DFT results

At the r²SCAN on r²SCAN+rVV10 geometries level, a surface O atom (bonded to H and Si, and to Zr of the adsorbate; 0.3 Å below the adsorbate-free surface's top heavy atom) beside intact adsorbed ZrCl4 on α-cristobalite SiO2(101) with 4.9 single silanols per nm² (coverage 0.61 per nm²) shows a Bader charge on O in the ground state of -1.47 e and a Bader charge of O with the core hole (hole charge included) of -0.95 e.